Simulation summary

r²SCAN+rVV10 run on amorphous SiO2 with 4.1 OH per nm², pentanenitrile adsorbed, 1.45 nm² cell (remark: not checked against measurements; one patch of a glass that a learned potential made; the slab has a lower form) finished: energy change on adsorption of the intact molecule (negative if bound) = -1.25 eV